## rutile O2Ti
DFT-PBEsol results
energy relative to the Pbcn phase: 6.87 meV/atom

## alpha-MgH2 (P42/mnm)
WC results
remark: doubtful: it includes the strain energy of another functional's geometry
energy relative to the Pbcn phase: 1.80 meV/atom

## rhombohedral In2O3
r²SCAN+D3(BJ) results
remark: doubtful: it includes the strain energy of another functional's geometry
energy relative to the Pbcn phase: -14.54 meV/atom

## rutile GeO2 (P42/mnm)
MACE-MPA-0+D3(BJ) (machine-learned potential) results
energy relative to the Pbcn phase: -30.43 meV/atom

## AlO4Ta (C2/m)
WC results
remark: doubtful: it includes the strain energy of another functional's geometry
energy relative to the Pbcn phase: 3.67 meV/atom